Simulation summary

r2SCAN+U predicts that Mg15CoO16 (space group P4/mmm) has an enthalpy of formation of -2.93 eV atom⁻¹. DD-r2SCANH with spin-orbit coupling predicts that KVWO6 (space group Cc, no. 9) has a theoretical band gap of 4.31 eV. r2SCAN gives YSc2Au6 (space group Immm, no. 71) a theoretical band gap of 0.00 eV. r2SCAN predicts that siliceous ferrierite (SiO2) (space group Immm, no. 71) has a high-frequency dielectric constant ε∞ (r2SCAN) of 1.88. As measured, SiO2 (amorphous) has an electronic permittivity of 2.25. r2SCAN+rVV10 predicts that Sb3AsO6 (space group P-1) has a ρ of 5.35 g/cm^3, a signed distance to the hull of all other phases (positive above) of 18 meV atom⁻¹ and an energy of cohesion of 4.26 eV atom⁻¹. r2SCAN+rVV10 predicts that ScZrN (space group P-6m2, no. 187) has a ρ of 5.26 g/cm^3, a signed distance to the hull of all other phases (positive above) of 88 meV atom⁻¹, an energy of cohesion of 6.42 eV atom⁻¹ and a D(EF) of 0.30 per eV per atom. HSE06 gives HgCdAs2P2 (space group C222, no. 21) a theoretical band gap of 0.73 eV. r2SCAN gives TiW2Re (space group F-43m, no. 216) a principal plasma energy ratio ħω_p,mid/ħω_p,max of 1, a solar absorption efficiency of a flat surface of 38 %, a visible light transmittance of a film 10 nm thick of 20 %, a localised surface plasmon Q factor (−ε1/ε2) for 633 nm light of 0.00, a 633 nm reflectivity of 55 % and a polarization contrast in reflectance at 633 nm of 0 points.